Computed values

BaZn₂As₂ [Fddd, No. 70] | r2SCAN+rVV10 shifted to the HSE06 gap | long-wavelength limit of the optical refractive index n_∞ 3.42 | high-frequency dielectric constant 11.7 | n(589 nm) 4.49 | long-wavelength birefringence 0.221 | optical birefringence at 589 nm 0.469 | photon energy at which the direct absorption coefficient reaches 1 μm⁻¹ 1.64 eV
Li₂Np₃PuS₆ [C2/m, No. 12] | DFT (r2SCAN) | Li–S nearest-neighbor distance 2.63 Å | Np–S nearest-neighbor distance 2.79 Å | Pu–S nearest-neighbor distance 2.80 Å
Sr₈MnFe₇O₂₄ [Pm3̄m, No. 221] | r2SCAN+U | slope of ln(magnetic moment) vs. ln(volume) 0.34 | B 163 GPa
YMg₃Pd₂ [P6/mmm, No. 191] | DFT (r2SCAN) | calculated energy gap 0.00 eV
NaInTeS [Cc, No. 9] | r2SCAN+rVV10 | In–S nearest-neighbor distance 2.46 Å | Na–S nearest-neighbor distance 2.78 Å | In–Te nearest-neighbor distance 2.79 Å
Mn₂TaGe [I4/mmm, No. 139] | DFT (r2SCAN) | interband imaginary permittivity ε″ at 3 eV 15 | interband imaginary permittivity ε″ at 5 eV 10
BaPuCl4 [C2/c] | r2SCAN+U | Ba 5p PDOS per atom integrated over occupied states 5.8 | band center ε_5p − E_VBM of occupied Ba states -14.26 eV | Pu 6d PDOS per atom integrated over occupied states 1.4 | Pu 5f PDOS per atom integrated over occupied states 5.7 | band center ε_5f − E_VBM of occupied Pu states -0.60 eV | Cl 3p PDOS per atom integrated over occupied states 5.6
Sr2Pd6AlP [R-3m] | DFT (r2SCAN) | 450 nm reflectance 49 % | 550 nm reflectance 49 % | 633 nm reflectance 50 % | 650 nm reflectance 50 %